DFT results

Q: What does PBEsol ΔSCF on r2SCAN+rVV10 geometries give for a surface In atom (bonded to 5 O, and to O of the adsorbate; 1.2 Å below the adsorbate-free surface's top heavy atom; In-O 2.09 to 2.48 Å, In-adsorbate O 2.12 Å) beside intact adsorbed HCOOH on bixbyite-phase In2O3(111) after hydroxylation, with 3.4 OH/nm² in bridging positions (surface coverage 0.56 nm⁻²) (remark: at best metastable, as a reacted form is lower)?
A: The core-level In 3d5/2 binding-energy shift (relative to the substrate's own line) is 0.48 eV.

Q: What does ωB97M(2) with measured sublimation enthalpies and rev-vdW-DF2's formation energy of the solid give for the reaction 5 MoOCl4(g) + 13/2 Si2H6(g) → Mo5Si3(s) + 5 SiCl4(g) + 5 SiO(g) + 39/2 H2(g) (remark: the same calculation in ωB97M-V missed its lab check)?
A: The reaction enthalpy at 298 K is -16.51 eV.

Q: What does HSE06 at r2SCAN's lattice give for the complex formed by a carbon-on-boron substitution and a nitrogen-site vacancy in cubic BN (charge +1, C3v symmetry, atom: the defect's C, with 3 N as neighbours)?
A: The single-atom (Einstein) wavenumber (stiffest axis, with all other atoms held) is 950 cm-1.

Task: estimate the LAK on r2SCAN geometries result for anatase-phase TiO2 (space group I41/amd) with 3.12% of the O atoms replaced by F (1.8×10²¹ cm⁻³) (periodic neutral impurities, r2SCAN lattice of the undoped host, spin-orbit coupling neglected) (remark: not checked against measurements).
Answer: shift on doping of the lowest level into which the valence band edge splits -0.133 eV, spectral weight of the lowest level into which the valence band edge splits 23 %, shift on doping of the second-lowest level into which the valence band edge splits -0.061 eV and spectral weight of the second-lowest level into which the valence band edge splits 67 %

Q: What does harmonic transition-state theory on RPBE//rev-vdW-DF2 give for the bond scission of adsorbed CCHCHCO that gives CCHCHC* and O* on iridium (100)?
A: The log10 of the forward rate constant in s⁻¹ (200 °C) is -1.5, the log10 of the forward rate constant in s⁻¹ (300 °C) is 0.9, the log10 of the forward rate constant in s⁻¹ (400 °C) is 2.7 and the log10 of the backward rate constant in s⁻¹ (300 °C, per site at unit coverages) is 3.3.

Task: estimate the r2SCAN+rVV10 result for polar orthorhombic (Pca21) ZrO2 with La on 12.5% of the cation sites and W on 6.25% of the cation sites (stress-free, one quasi-random Zr26La4W2O64 cell, single domain, axis 1 the long one and 3 along the polarization as counted from fluorite) (remark: not checked against measurements).
Answer: piezoelectric constant d33 -4.9 pm/V, piezoelectric constant d31 -5.7 pm/V, piezoelectric constant d32 -0.4 pm/V, piezoelectric constant d15 -3.4 pm/V, piezoelectric constant d24 10.0 pm/V and piezoelectric constant d33,f of a clamped film (along c) -6.61 pm/V

Task: estimate the rev-vdW-DF2 result for an ordered monolayer of the phosphonic acid C12H24F3O3P (R-PO(OH)2 → RPO3H* + ½ H2, R = 12,12,12-trifluorododecyl) on bare Ta(110) substrate (surface density 4.35 molecules per nm², 1 in each cell) (remark: this kind of calculation missed its lab check; such changes were mostly too negative).
Answer: change in work function on coating -0.71 eV

Q: What does r2SCAN give for the V_Si–Ar complex in hexagonal Ti5Si3 (space group P6_3/mcm) (remark: not checked against measurements)?
A: The log10 of the vacancies per host atom needed to trap half of the Ar (100 °C) is -12.3, the log10 of the vacancies per host atom needed to trap half of the Ar (400 °C) is -7.5 and the log10 of the vacancies per host atom needed to trap half of the Ar (800 °C) is -5.3.